Simulation summary

Q: What does OFR2 give for an Ag-for-Au substitution (AgAu) in HfAuIn [P-6m2, No. 187] (1 of 12 replaced) (remark: doubtful)?
A: The density of states within about 0.4 eV of the Fermi level is 0.484 states/eV per atom.

Q: What does HISS give for SrNi3Ge2 [P63/mmc]?
A: The density of states within about 0.4 eV of the Fermi level is 0.342 states/eV per atom.

Task: estimate the GAM result for ZnSc$_2$Ni [P4/mmm, No. 123].
Answer: density of states within about 0.4 eV of the Fermi level 0.810 states/eV per atom

Q: What does LDA+SOC give for a neutral Hf monovacancy (VHf) in HfIr$_2$Zn [Fm-3m, No. 225] (32-atom supercell) (remark: doubtful)?
A: The density of states within about 0.4 eV of the Fermi level is 0.353 states/eV per atom.

Task: estimate the DFT-HSE06 result for C substituting for B in Ca3IrNi6B2 [C2/m] (1 in 6).
Answer: density of states within about 0.4 eV of the Fermi level 0.316 states/eV per atom

Task: estimate the HSE03 result for an I-for-Te substitution (ITe) (site 3 of 3) in ZrMoSeTe$_3$ [P3m1, No. 156] (1 of 12 replaced).
Answer: density of states within about 0.4 eV of the Fermi level 0.311 states/eV per atom

Task: estimate the BEEF-vdW result for ZrCoC [P-62m, No. 189].
Answer: density of states within about 0.4 eV of the Fermi level 0.479 states/eV per atom, spin polarisation near the Fermi level -15.00 % and largest spin moment on one atom 0.917 μB

Q: What does MS-PBEl give for a Cl-for-N substitution (ClN) in LaRh$_2$B$_2$N [I4/mmm, No. 139] (1 of 5 replaced)?
A: The density of states within about 0.4 eV of the Fermi level is 0.232 states/eV per atom.

Q: What does v2-sregTM give for HfTiSb [P4/nmm, No. 129]?
A: The density of states within about 0.4 eV of the Fermi level is 0.646 states/eV per atom.

Q: What does DFT-r2SCAN give for a neutral Ir vacancy in ScIrCoB2 [I-4m2] (25-atom cell) (remark: doubtful: the average over energy may be far from the value at the Fermi level itself, and can even change the other way)?
A: The density of states within about 0.4 eV of the Fermi level is 0.471 states/eV per atom.

Q: What does AM05 give for Fe11Si5 [Pm-3m]?
A: The density of states within about 0.4 eV of the Fermi level is 0.836 states/eV per atom, the spin polarisation near the Fermi level is 29.94 % and the largest spin moment on one atom is 2.571 μB.

Q: What does DFT-r2SCAN give for Ba$_2$Mg$_3$In$_4$Al [C222, No. 21]?
A: The density of states within about 0.4 eV of the Fermi level is 0.422 states/eV per atom.

Q: What does SG4 give for a neutral Mg monovacancy (VMg) (4-fold site) in SrMg$_2$Sn$_2$ [P4/nmm, No. 129] (30-atom supercell)?
A: The density of states within about 0.4 eV of the Fermi level is 0.329 states/eV per atom.

Task: estimate the HISS+SOC result for WAl$_{12}$ [Im-3, No. 204].
Answer: density of states within about 0.4 eV of the Fermi level 0.257 states/eV per atom

Task: estimate the AM05 result for CaRhBi$_2$ [P4/nmm, No. 129].
Answer: density of states within about 0.4 eV of the Fermi level 0.615 states/eV per atom

Q: What does DFT-PBEsol give for a neutral P monovacancy (VP) (5-fold site) in Ca$_2$Pt$_2$Pd$_2$P$_3$ [I-4m2, No. 119] (36-atom supercell) (remark: doubtful: it relaxed to a cell whose proportions differ from the given one's by over 8%)?
A: The density of states within about 0.4 eV of the Fermi level is 0.409 states/eV per atom.

Task: estimate the r²SCAN+SOC result for PtPd$_2$Ag$_6$ [C2/m, No. 12].
Answer: density of states within about 0.4 eV of the Fermi level 0.295 states/eV per atom

Task: estimate the DFT-PBEsol result for a Sn-for-Ge substitution (SnGe) (site 1 of 2) in Si$_3$CGe$_2$ [P3m1, No. 156] (1 of 8 replaced).
Answer: density of states within about 0.4 eV of the Fermi level 0.169 states/eV per atom

Q: What does rVV10 give for a neutral Mn-on-Co antisite in MnCoPdNi [P42/mmc] (32-atom cell)?
A: The density of states within about 0.4 eV of the Fermi level is 1.260 states/eV per atom, the spin polarisation near the Fermi level is 10.17 %, the net spin moment of the cell is 43.06 μB and the largest spin moment on one atom is 3.254 μB.

Q: What does r²SCAN+D3(BJ) give for Zr8NO2 [P-3m1]?
A: The density of states within about 0.4 eV of the Fermi level is 0.704 states/eV per atom.

Q: What does DFT-r2SCAN give for Ta$_4$V$_4$Fe$_3$Co [P4/nbm, No. 125]?
A: The density of states within about 0.4 eV of the Fermi level is 1.152 states/eV per atom and the energy of mixing from TaVCo and TaVFe in the P4/nbm structure is -1.800 meV/atom.

Task: estimate the DFT-HSE06 result for Cd substituting for Mn in L12 MnNi3 [Pm-3m] (1 in 8).
Answer: density of states within about 0.4 eV of the Fermi level 0.348 states/eV per atom, spin polarisation near the Fermi level -39.67 %, net spin moment of the cell 42.8 μB and largest spin moment on one atom 3.928 μB

Q: What does DFT-PBEsol give for TiVO$_4$ [Pmc2$_1$, No. 26]?
A: The density of states within about 0.4 eV of the Fermi level is 0.240 states/eV per atom, the spin polarisation near the Fermi level is 68.65 % and the largest spin moment on one atom is 0.954 μB.

Q: What does HISS give for a S-for-P substitution (SP) in Pd$_2$SnP [Pnma, No. 62] (1 of 8 replaced)?
A: The density of states within about 0.4 eV of the Fermi level is 0.225 states/eV per atom.

Q: What does DFT-PBEsol give for a neutral Cu vacancy (site 1 of 5) in NiCu15 [P-6m2] (48-atom cell)?
A: The density of states within about 0.4 eV of the Fermi level is 0.377 states/eV per atom.

Q: What does DFT-PBEsol give for a Ta-for-vanadium substitution (Ta$_{V}$) in Ti$_5$VN$_3$ [Cmmm, No. 65] (1 of 4 replaced)?
A: The density of states within about 0.4 eV of the Fermi level is 0.526 states/eV per atom.

Task: estimate the DFT-r2SCAN result for a Pb-for-Sb substitution (PbSb) in Mg$_8$LaSb$_6$ [R-3, No. 148] (1 of 12 replaced) (remark: doubtful).
Answer: density of states within about 0.4 eV of the Fermi level 0.182 states/eV per atom

Q: What does DFT-r2SCAN give for an Au-for-Sn substitution (AuSn) in PbSn$_2$HgTe$_4$ [Pmmm, No. 47] (1 of 8 replaced)?
A: The density of states within about 0.4 eV of the Fermi level is 0.309 states/eV per atom.

Q: What does DFT-r2SCAN give for FePt$_6$Cu [P4/mmm, No. 123]?
A: The density of states within about 0.4 eV of the Fermi level is 0.757 states/eV per atom, the spin polarisation near the Fermi level is -6.08 % and the largest spin moment on one atom is 3.490 μB.

Q: What does DFT-PBEsol give for a Zr-for-Ti substitution (ZrTi) in Ti$_2$Nb$_3$Ge$_3$ [P6$_3$/mcm, No. 193] (1 of 8 replaced)?
A: The density of states within about 0.4 eV of the Fermi level is 0.877 states/eV per atom.

Task: estimate the DFT-HSE06 result for the (11-20) surface of Sc2AsTe [P63/mmc] (3.9 Å film).
Answer: density of states within about 0.4 eV of the Fermi level 0.490 states/eV per atom

Q: What does r²SCAN+SOC give for an Au-for-Ag substitution (AuAg) (site 2 of 2) in MgAg$_6$Bi [P-6m2, No. 187] (1 of 18 replaced)?
A: The density of states within about 0.4 eV of the Fermi level is 0.316 states/eV per atom.